{"formula": "weberite-type Gd3NbO7", "sg": "Cmcm", "xc": "r2SCAN", "remark": "the magnetic order is undecided", "net magnetic moment μ [μB per atom]": 0.64}
{"formula": "MnZrO3", "sg": "R3c", "xc": "r²SCAN+U", "bulk modulus [GPa]": 176}
{"formula": "palmierite-type Sr3(PO4)2", "xc": "HSE06", "ΔHf [eV atom⁻¹]": -3.01, "measured": "formation enthalpy = -987.3 kcal/mol (298 K)"}
{"formula": "Al2VO5", "sg": "Pnnm", "xc": "r²SCAN+U", "ρ [g/cm³]": 3.33, "E_compound − E_competing phases [meV atom⁻¹]": 98}
{"formula": "Ca4HgO5", "sg": "C2/m", "xc": "G0W0@r²SCAN", "min. Eg^dir (G0W0, r2SCAN start) [eV]": 3.67, "energy of the minimum direct gap above Eg in r²SCAN-based G₀W₀ [eV]": 0.38}
{"formula": "D019 Fe3Ge", "sg": "P63/mmc", "xc": "PBEsol+DMFT at 600 K with a fixed double counting, paramagnetic", "energy gap from paramagnetic DMFT [eV]": 0.0, "DMFT mass enhancement": 4.01, "Sommerfeld coefficient γ per formula unit from DMFT [mJ/(mol K²)]": 118.0, "maximum DMFT instantaneous local moment √⟨m_z²⟩ [Bohr magnetons]": 2.24, "maximum persistent local moment μ_loc (one Cartesian component, paramagnetic DMFT) [Bohr magnetons]": 1.58}
{"formula": "Na2IrF6", "sg": "P-31m", "xc": "r2SCAN", "net magnetic moment μ [μB per atom]": 0.00}
{"formula": "Sc3Ni3Ga", "sg": "Cmcm", "xc": "the RPA on a reaction (on r²SCAN's orbitals)", "RPA energy released on H2 uptake [eV per molecule]": 1.91}
{"formula": "Ba2MnO4", "sg": "Pnma", "case": "double counting: following, bands: pbesol, kelvin: 600", "xc": "PBEsol+DMFT at 600 K", "proportion of states on the magnetic ions at the poorer edge of the DMFT band gap, defined as 0 if the gap is absent or set by a broad band [%]": 56, "mean long-time local moment on manganese in dynamical mean-field theory [Bohr magnetons]": 2.83}
{"formula": "calcite-type AlBO3", "sg": "R-3c", "xc": "r2SCAN", "calculated lowest direct bandgap [eV]": 6.95}
{"formula": "Cu3Mo2O9", "sg": "P2_1/m", "xc": "r2SCAN", "net magnetic moment μ [μB per atom]": 0.00}
{"formula": "Pr4CuS3", "sg": "I4/mmm", "xc": "r2SCAN", "ρ [g/cm³]": 6.00, "E_compound − E_competing phases [meV atom⁻¹]": 17, "electronic density of states at the Fermi level N(EF) [per eV per atom]": 0.65}